With DD-PBE0 on HSE06 geometries, we obtain for Mn on Hf's site in HfZrO4 (space group Pc) (polar orthorhombic phase, Hf and Zr in alternate (001) planes, charge -1, spin 2, about C1 symmetry) a summed spin population Σρ(Hf) of 0.01 electrons, a summed spin population Σρ(Mn) of 3.84 electrons, a summed spin population Σρ(O) of 0.13 electrons and a summed spin population Σρ(Zr) of 0.02 electrons. With DFT-HSE06, we obtain for tin substituting for hafnium adjacent to nitrogen substituting for oxygen in monoclinic hafnia (space group P21/c, monoclinic) (q = +2, S = 1/2, 3-fold coordinated O site with a mean Hf–O distance of 2.08 Å, approximate C1 symmetry) a summed spin population Σρ(Hf) of 0.01 electrons, a summed spin population Σρ(N) of 0.78 electrons, a summed spin population Σρ(O) of 0.21 electrons and a summed spin population Σρ(Sn) of 0.00 electrons.